crystal  symmetry  case  method  remark  result
Fe2PtAu  P4/mmm  -  DFT-r2SCAN  -  DOS within ~0.2 eV of E_F 0.589 states/eV per atom; average electron speed at the Fermi level 4.882 10⁵ m/s; spin polarization around the Fermi energy -57.61 %; largest on-site spin moment 3.126 Bohr magnetons
MgCd2ZnO4  Cm  N substituting for O (site 6 of 8), 6.25% N  DFT (LDA)  -  total spin moment per cell 1 Bohr magnetons; largest on-site spin moment 0.745 Bohr magnetons
ZnN6  C2  Ge_N center (site 6 of 8), 1 of 48 replaced  DD-RSH-CAM  -  calculated widest band gap in the vicinity of the Fermi level 4.061 eV; calculated HOMO-LUMO energy gap ΔE_HL 4.061 eV; total spin moment per cell 1 Bohr magnetons; largest on-site spin moment 0.257 Bohr magnetons
La5As4S  Fmmm  Bi substituting for As (site 1 of 2), 1 in 12  rev-vdW-DF2  doubtful: it includes the strain energy of another functional's geometry  substitutional energy 1.7 eV
Ti2Te3  C2/m  (100) slab, slab thickness = 12.0 Å  MS-B86bl  doubtful: it includes the strain energy of another functional's geometry  surface energy per unit area 0.1 J/m²
Nb2CoRh  C2/m  -  DFT-r2SCAN  -  average distance from Rh to its 12 nearest neighbors 2.763 angstrom; average distance from Co to its 12 nearest neighbors 2.755 angstrom
alpha-Gd2NCl3  -  -  mBEEF  -  largest on-site spin moment 6.835 Bohr magnetons
Ag2Cu5  I4/mmm  -  EAM (force field)  -  C44 66.25 GPa; Poisson's ratio from the Hill-averaged bulk and shear moduli 0.353; longitudinal sound velocity v_l (polycrystalline) 4.565 km s⁻¹; polycrystalline transverse sound velocity 2.174 km s⁻¹; Θ_D (elastic) 307.0 K
Bi2S3O12  C2/c  Nb substituting for S (site 1 of 2), 1 in 6  SevenNet-0 (machine-learned potential)  -  substitutional energy -2.5 eV
BiSbS4  Cm  -  MACE-MPA-0 (machine-learned potential)  doubtful: it includes the strain energy of another functional's geometry  formation energy from the elements -0.2 eV per atom
In5GaN6  R3  V_In[0] center (site 1 of 3), 24-atom simulation cell  WC  -  total spin moment per cell 3 Bohr magnetons; largest on-site spin moment 0.779 Bohr magnetons
MnRhTe  F-43m  -  PET-OMat-S (machine-learned potential)  -  modulus of rigidity (Hill average) 32.60 GPa; Young's modulus E in the Hill approximation 88.72 GPa; C11 144.0 GPa; C12 87.30 GPa; C44 35.79 GPa; Poisson's ratio from the Hill-averaged bulk and shear moduli 0.361
Ti4MnIr  P4/mmm  (101) slab, slab thickness = 11.5 Å  DFT-PBEsol  -  mean nearest-neighbour distance 2.496 angstrom; height difference between the highest and lowest nuclei in the film 10.53 angstrom; shortest interatomic distance 2.282 angstrom
Ta2MnSe4  P-1  W_Mn center, 1 of 4 replaced  DFT-r2SCAN  -  DOS within ~0.4 eV of E_F 0.302 states/eV per atom; spin polarization around the Fermi energy -3.88 %; total spin moment per cell 2.777 Bohr magnetons; largest on-site spin moment 4.346 Bohr magnetons
MgIn2  Cm  (010) slab, slab thickness = 5.0 Å  HSEsol  doubtful: it includes the strain energy of another functional's geometry  surface energy per unit area 0.6 J/m²
Cr3NAs  I4/mcm  -  r2SCAN+rVV10  -  total magnetic moment per atom 0.7 μ_B/atom